Computed values

IGZO in P2/m, defect pair of a zinc antisite on the gallium site and a zinc antisite on the gallium site, Ga and Zn ordered in rows, charge -1, spin 1/2, about Cs symmetry, nucleus: Zn with 4 O at 1.96 to 2.04 Å, part of the defect, 2.04 Å from the atom with the most spin, mean of 2 alike
functional: HSE06
remark: the isotropic part lacks core polarization
⁶⁷Zn principal hyperfine coupling constant (smallest in magnitude): -12.1 MHz
zinc-67 hyperfine interaction along the principal axis of intermediate coupling strength: -12.5 MHz
largest-magnitude principal value of the ⁶⁷Zn hyperfine tensor: -14.0 MHz

disordered RuO2 layer on Ru(0001), with 3.8 OH per nm² (a model of ruthenium's native oxide), HfCl4 adsorbed, 1.57 nm² cell, gas at 10 Pa
functional: transition-state theory on r²SCAN+rVV10
remark: not checked against measurements; includes a change of the surface's moments; one patch of a glass that a learned potential made
log₁₀ of the equilibrium fractional surface coverage of the undissociated molecule at 250 °C, reactions excluded: 0.0

alpha-quartz silica, defect pair of hydrogen in an interstitial position and an oxygen interstitial, charge 0, spin 1/2, about C1 symmetry, nucleus: Si with 4 O at 1.60 to 1.61 Å, 2.9 Å from the atom with the most spin
functional: r²SCAN on HSE06 geometries
remark: the isotropic part lacks core polarization
²⁹Si Fermi contact term: 2.63 MHz
²⁹Si anisotropic HFCC A_aniso (A∥ = A_iso + 2A_aniso): -0.55 MHz

[Cu(C₅H₇O₂)(H₂O)](aq), distorted T-shaped, singlet, ligand bound by 2 carbonyl O; ligand, in any protonation state: acetylacetonate
functional: B3LYP-D4/C-PCM with no outer waters
oxygen–hydrogen bond length for the most positive hydrogen: 0.971 Å
ZPE: 354.1 kJ mol⁻¹
copper coordination number (CN): 3